Formula  Space group  System  Method  Remark  Substitution energy [eV]
intermetallic Pd₁₂AuSn₃  P4/mmm  Pt_Pd (site 2 of 5), 1 out of 24  r²SCAN  -  0.1
ramsdellite-type TiO₂  -  Ge_O (site 2 of 2), 1 out of 16  r²SCAN  -  7.2
HfSn₃S₃Se₅  P3m1  Cl_S (site 3 of 3), 1 out of 9  DFT-LDA  doubtful: it includes the strain energy of another functional's geometry  -0.4
Ta5B2Ge  Fmmm  Nb substituting for Ta (4-fold site), 1 in 20  r²SCAN+SOC  doubtful: it includes the strain energy of another functional's geometry  0.0
rubidium molybdenum arsenide (Rb₂Mo₃As₃)  P-6m2  Cs_Rb (site 1 of 2), 1 out of 8  GGA-PBEsol  -  -0.1
3R-MoS2  R3m  Sb substituting for S (site 2 of 2), 1 in 32  GAM  doubtful: it includes the strain energy of another functional's geometry  2.1
barium iridium gallium nitride (Ba₂IrGaN)  P4/mmm  Sr_Ba, 1 out of 12  HSE  doubtful: it includes the strain energy of another functional's geometry  0.0
stannite Cu2ZnGeSe4  I-42m  Ir substituting for Ge, 1 in 4  DFT-LDA  doubtful: it includes the strain energy of another functional's geometry  1.8
pilsenite (Bi₄Te₃)  -  Cd_Bi (3-fold site), 1 out of 16  AM05  doubtful: it includes the strain energy of another functional's geometry  1.0
In₃Ga₄P₃As₄  R3m  Ge_In (next to 4 As), 1 out of 9  rMS-RPBEl  doubtful: it includes the strain energy of another functional's geometry  0.7
CaF2-type PtAl₂  -  Fe_Pt, 1 out of 16  r²SCAN+rVV10  -  3.2
cadmium mercury zinc telluride (CdHg₃Zn₄Te₈)  Pmm2  In_Hg (site 2 of 2), 1 out of 6  HSE  doubtful: it includes the strain energy of another functional's geometry  0.6
hafnium nickel telluride (Hf₆NiTe₂)  P31m  Se_Te, 1 out of 6  optB88-vdW  doubtful: it includes the strain energy of another functional's geometry  -0.7
Mg4NbRh5  P4/mmm  Zr substituting for Nb, 1 in 4  HSE  -  -1.1
U₂PN₂  P-3m1  Se_P, 1 out of 6  DFT-LDA  doubtful: it includes the strain energy of another functional's geometry  -0.5
vanadium niobium oxide (VNbO₄)  P2/c  S_O (next to 2 Nb and 1 V), 1 out of 16  GGA-PBEsol  -  4.0
intermetallic Y₃PdAg₂  P-3m1  Cd_Pd, 1 out of 6  GGA-PBEsol  -  0.9
rock-salt NbC  -  Cr_Nb, 1 out of 16  GGA-PBEsol  doubtful  2.1
Mg2Ni3O8  C2/m  S substituting for O (next to 1 Mg and 2 Ni), 1 in 16  HSE  doubtful: it includes the strain energy of another functional's geometry  0.7
W2VSnS8  Cm  Mo substituting for W (site 1 of 2), 1 in 4  MACE-MPA-0 (machine-learned potential)  doubtful: it includes the strain energy of another functional's geometry  -0.1
CaMgY2  P4mm  Zr substituting for Ca, 1 in 8  GGA-PBEsol  -  0.8
yttrium rhodium phosphide (Y₂Rh₅P₂)  P4/mmm  Se_P, 1 out of 8  GGA-PBEsol  -  1.3
Bi₃TeS₂  P-3m1  C_S (6-fold site), 1 out of 12  SCAN+rVV10  doubtful  5.0
calcium yttrium nickel silicide (CaYNi₄Si₄)  Cmmm  Au_Ni, 1 out of 12  HSE  -  0.7